r2SCAN+U gives LiNiFeF6 [P42nm] (element: Li) an average Li binding energy of 6.40 eV/atom, an average voltage for full Li extraction of 6.40 V, a (V_filled − V_empty)/V_empty for Li insertion of 3.3 %, an energy above competing phases after complete Li removal of 47 meV/atom and an energy per unit mass of cathode active material vs. Li of 728 Wh/kg.

r2SCAN predicts that orthorhombic NiLiAsO4 [No. 74] (element: Li) has a mean binding energy of the Li of 4.94 eV per atom, a mean voltage for removing all the Li of 4.94 V, a swelling with the Li, against the emptied crystal of 8.4 %, an energy above rivals with all the Li removed of 149 meV per atom and a mean voltage of taking out all its Li of 4.94 V.

r2SCAN+U gives spinel CrLiGeO4 [No. 74] (element: Li) a mean binding energy of the Li of 5.11 eV per atom, a mean voltage for removing all the Li of 5.11 V, a swelling with the Li, against the emptied crystal of 3.7 %, an energy above rivals with all the Li removed of 235 meV per atom and a mean voltage of taking out all its Li of 5.11 V.

r2SCAN+U gives triclinic VCrLiO4F [No. 2] (element: Li) a mean binding energy of the Li of 4.71 eV per atom, a mean voltage for removing all the Li of 4.71 V, a swelling with the Li, against the emptied crystal of 0.7 %, an energy above rivals with all the Li removed of 87 meV per atom and a mean voltage of taking out all its Li of 4.71 V.

r2SCAN+U predicts that layered FeLiO2 (element: Li) has a mean binding energy of the Li of 4.25 eV per atom, a mean voltage for removing all the Li of 4.25 V, a swelling with the Li, against the emptied crystal of 6.9 %, an energy above rivals with all the Li removed of 272 meV per atom and a mean voltage of taking out all its Li of 4.25 V.

PBE+U gives Li2MnF4 [C2/m] (element: Li) an average Li binding energy of 4.88 eV/atom, an average voltage for full Li extraction of 4.88 V and a (V_filled − V_empty)/V_empty for Li insertion of 15.3 %.